Simulation summary

With r2SCAN, we obtain for LiLuIn2 in Fm-3m a net magnetic moment μ of 0.00 μB per atom.
With r²SCAN+rVV10, we obtain for Li2BiInSe4 in I-4m2 a net magnetic moment μ of 0.00 μB per atom.
With r²SCAN+rVV10, we obtain for Zr3TlN in Pm-3m a net magnetic moment μ of 0.00 μB per atom.
Calculations on BaPd2H4 in I4/mmm with r2SCAN yield a net magnetic moment μ of 0.00 μB per atom.